compound	symmetry	system	theory	remark	result
ITeV	#11	-	rSCAN	-	hole mass (harmonic mean over directions) 1.114 m_e; largest spin moment on one atom 2.119 μB
CsAuClF2	C2/m	-	DFT-PBEsol	doubtful	hole mass (harmonic mean over directions) 3.678 m_e
InN₆Sc₂Y₃	#12	-	DFT-r2SCAN	-	hole mass (harmonic mean over directions) 0.484 m_e
ClH₂La	#166	freestanding sheet, 2 layers	r²SCAN+D4	-	hole mass (harmonic mean over directions) 0.346 m_e